Task: estimate the r2SCAN+rVV10 result for W3MoSe4S4 (P-6m2).
Answer: Mo–S nearest-neighbor distance 2.42 Å, W–S nearest-neighbor distance 2.42 Å and W–Se nearest-neighbor distance 2.52 Å

Q: What does r2SCAN+U give for AgCl6MoNa (P-31c)?
A: The Mo–Cl nearest-neighbor distance is 2.41 Å, the Na–Cl nearest-neighbor distance is 2.74 Å and the Ag–Cl nearest-neighbor distance is 2.77 Å.

Q: What does r2SCAN meta-GGA give for Au2Ga2LaZr (P-6m2)?
A: The Au–Ga nearest-neighbor distance is 2.58 Å, the Zr–Ga nearest-neighbor distance is 2.96 Å and the La–Au nearest-neighbor distance is 3.34 Å.

Task: estimate the r2SCAN meta-GGA result for LaRu (Pnma).
Answer: NN Ru–Ru separation 2.39 Å and La–Ru nearest-neighbor distance 2.90 Å

Task: estimate the r2SCAN meta-GGA result for La2MnPd3Sb4 (P-4m2).
Answer: Pd–Sb nearest-neighbor distance 2.62 Å, Mn–Sb nearest-neighbor distance 2.73 Å and La–Sb nearest-neighbor distance 3.46 Å

Task: estimate the r2SCAN meta-GGA result for La2P3Rh4Ti (P-4m2).
Answer: Rh–P nearest-neighbor distance 2.41 Å, Ti–Rh nearest-neighbor distance 2.48 Å and La–P nearest-neighbor distance 3.10 Å

Task: estimate the r2SCAN+rVV10 result for AsKLiRb (R3m).
Answer: Li–As nearest-neighbor distance 2.83 Å, K–Li nearest-neighbor distance 3.28 Å and Rb–As nearest-neighbor distance 3.48 Å

Q: What does r2SCAN meta-GGA give for Co2La5Sn (I4/mcm)?
A: The La–Co nearest-neighbor distance is 2.94 Å and the La–Sn nearest-neighbor distance is 3.45 Å.

Q: What does r2SCAN meta-GGA give for Ba2NbO6Sr (P21/c)?
A: The Nb–O nearest-neighbor distance is 1.99 Å, the Sr–O nearest-neighbor distance is 2.44 Å and the Ba–O nearest-neighbor distance is 2.68 Å.

Task: estimate the r2SCAN meta-GGA result for AgCu2Mg8 (C2/m).
Answer: NN Cu–Cu separation 2.44 Å, Mg–Cu nearest-neighbor distance 2.67 Å and Mg–Ag nearest-neighbor distance 2.93 Å

Task: estimate the r2SCAN meta-GGA result for Co5Hf (F-43m).
Answer: NN Co–Co separation 2.36 Å and Hf–Co nearest-neighbor distance 2.77 Å

Task: estimate the r2SCAN+U result for Cl6RbTlU (P-31c).
Answer: U–Cl nearest-neighbor distance 2.64 Å, Tl–Cl nearest-neighbor distance 3.20 Å and Rb–Cl nearest-neighbor distance 3.32 Å